When SrCaAl4Si4 [P2/m] (-2% (001) biaxial strain) is calculated with RPBE, the E(ε) − E(0) is 8.725 meV atom⁻¹ and the mean in-plane normal stress in the tension-positive convention is -3.266 GPa.
We ran DFT-PBE on Pb5Hf4ZrO15 [Cmm2] ((001) plane strained biaxially by +2%, remaining dimensions unchanged) (remark: doubtful) and found that its E(ε) − E(0) is 10.30 meV atom⁻¹.
When zinc-blende CdTe [F-43m] (+3.6% uniaxial strain along [001]) is calculated with B3LYP+D3(BJ) (remark: doubtful: it includes the strain energy of another functional's geometry), the E(ε) − E(0) is 2.686 meV atom⁻¹.
We ran CHGNet 0.3.0 (machine-learned potential) on HfTiTaN3 [P-3m1] (+0.75% (0001) biaxial strain) and found that its E(ε) − E(0) is 0.636 meV atom⁻¹ and its mean in-plane normal stress in the tension-positive convention is 1.321 GPa.
When Zn2SeTe [R3m] (+2.4% (0001) biaxial strain) is calculated with PET-MAD-S 1.6 (machine-learned potential), the E(ε) − E(0) is 9.982 meV atom⁻¹ and the mean in-plane normal stress in the tension-positive convention is 2.479 GPa.
We ran DFT-PBEsol on In6P5As [C222] (+3% (001) biaxial strain) and found that its E(ε) − E(0) is 11.45 meV atom⁻¹ and its mean in-plane normal stress in the tension-positive convention is 2.356 GPa.
We ran GFN1-xTB (tight binding) on fluorite-type CoSi2 [Fm-3m] (-1% biaxial strain in the (001) plane) and found that its E(ε) − E(0) is 1.352 meV atom⁻¹ and its mean in-plane normal stress in the tension-positive convention is -1.560 GPa.
When CsSnI2Br perovskite [P4/mmm] (uniaxial strain ε = -2% along [100]) is calculated with DFT-PBEsol (remark: doubtful), the E(ε) − E(0) is 2.507 meV atom⁻¹.
We ran SCAN on InP (-2% (001) biaxial strain) and found that its E(ε) − E(0) is 7.062 meV atom⁻¹ and its mean in-plane normal stress in the tension-positive convention is -2.078 GPa.
When MgZnO2 [R3m] (-2% biaxial strain in the (10-10) plane) is calculated with DFT-PBE, the E(ε) − E(0) is 6.045 meV atom⁻¹ and the mean in-plane normal stress in the tension-positive convention is -3.805 GPa.
We ran MEAM (force field) on MnFe2Co [C2/m] (uniaxial strain ε = -3.6% along [100]) and found that its E(ε) − E(0) is 10.91 meV atom⁻¹ and its uniaxial normal stress (compression negative) is -7.848 GPa.
When karrooite (MgTi2O5) [Cmcm] (-1% biaxial strain in the (100) plane) is calculated with DFT-PBEsol, the E(ε) − E(0) is 1.884 meV atom⁻¹ and the mean in-plane normal stress in the tension-positive convention is -2.620 GPa.
When SrSnO3 [R-3] (-3% uniaxial strain along [0001]) is calculated with rigid-ion Morse (force field), the E(ε) − E(0) is 5.126 meV atom⁻¹ and the uniaxial normal stress (compression negative) is -3.644 GPa.
We ran PET-MAD-S 1.6 (machine-learned potential) on beta-K2Hg3Ge2S8 (sheared by +3.38% between the [001] and [010] axes) and found that its E(ε) − E(0) is 0.945 meV atom⁻¹ and its shearing stress is 0.349 GPa.
When a sheet of PtSSe (+2% biaxial strain in its plane) is calculated with DFT-PBEsol, the E(ε) − E(0) is 8.615 meV atom⁻¹ and the mean in-plane 2D stress (positive = tensile) is 1.909 N/m.
When Ba2ZrTiO6 [Pmm2] (+1% (001) biaxial strain) is calculated with PET-MAD-S 1.6 (machine-learned potential), the E(ε) − E(0) is 2.747 meV atom⁻¹ and the mean in-plane normal stress in the tension-positive convention is 3.132 GPa.